Simulation summary

According to DFT-r2SCAN, LiCeF5 (space group I4_1/a, no. 88) has a bulk elastic modulus of 57 GPa.
At the DFT-r2SCAN level, rhombohedral LaCuO3 shows a bulk elastic modulus of 176 GPa.